{"formula": "the reaction CCF3* → CCF2* + F* on Ir(111)", "xc": "rev-vdW-DF2", "C–F distance in the transition state, breaking bond [Å]": 1.97, "absolute value of the transition-state imaginary frequency, frozen slab [1/cm]": 300, "net charge on the adsorbate at the saddle point (Bader partitioning) [e]": -0.68, "zero-point energy contribution to the forward activation barrier [eV]": -0.05}
{"formula": "dissociation of adsorbed CCCC(CF)O into CCCC(C)O* and F* on Al-terminated θ-CuAl₂(001)", "xc": "rev-vdW-DF2", "remark": "the surface itself rearranges", "C–F distance in the transition state, breaking bond [Å]": 1.82, "absolute value of the transition-state imaginary frequency, frozen slab [1/cm]": 249, "net charge on the adsorbate at the saddle point (Bader partitioning) [e]": -4.10, "zero-point energy contribution to the forward activation barrier [eV]": -0.04}